According to r2SCAN, Pt₂Ga₃ on top of 4H-SiC(0001̄) has an interface energy of 1.44 J/m².
At the r2SCAN level, Ti₂Pd on top of Ge(110) shows an interface energy of 0.08 J/m².